Simulation summary

[r²SCAN with semicore states] amorphous mixed oxide of indium, gallium and zinc in the atomic proportions 2:1:2, O atom (bonded to 1 In and 2 Zn at 1.91 to 2.07 Å), defect-free, quenched sample 7 (remark: such values missed their lab check; a learned potential made the glass): quadrupole coupling C_Q of ¹⁷O = 4.96 MHz